Simulation summary

The point defect Fe_i in monoclinic hafnium oxide (net magnetization 2 μB (q = 0), 1 μB (q = -1)) was studied in r²SCAN (remark: the host also self-traps holes; from an extrapolated curve; such barriers missed their lab check, and real ones can be far lower), where its Marcus barrier for hole capture in charge state -1 equals 2.37 eV. A nearest-neighbor Sn_Si–Cu_i pair in silicon (Si) (net magnetization 0 μB (q = +1), 1 μB (q = 0)) was studied in r²SCAN (remark: depends on the cell's size; such barriers missed their lab check, and real ones can be far lower), where its Eb (Marcus), electron capture, q = +1 equals 0.22 eV. Mg on Ga's site next to a vacancy of Ga in beta-Ga2O3 [C2/m] (on the Ga site with 4 O neighbours at a mean 1.84 Å and the Ga site with 6 O neighbours at a mean 2.00 Å, net spin 1 μB at charge +1 and 2 μB at charge 0, in a metastable form at charge +1 and 0) was studied in r²SCAN (remark: the same atoms are lower as another defect; may be a broken-symmetry spin state; one charge is never the lowest (negative U); the pair isn't bound at some charges; the carrier changes its orbital on the way; from an extrapolated curve; such barriers missed their lab check, and real ones can be far lower), where its Eb (Marcus), electron capture, q = +1 equals 1.15 eV. A nearest-neighbor Mg_Zn–F_i pair in IGZO (InGaZnO4) [P2/m] (cation-ordered structure, total magnetic moment 1 μB for q = 0 and 0 μB for q = -1) was studied in r²SCAN (remark: the same atoms are lower as another defect; from an extrapolated curve; such barriers missed their lab check, and real ones can be far lower), where its Eb (Marcus), electron capture, q = 0 equals 0.98 eV, its classical hole-capture energy barrier from the crossing of the configuration-coordinate curves, initial charge -1 equals 0.03 eV and its Marcus barrier for hole capture in charge state -1 equals 0.03 eV.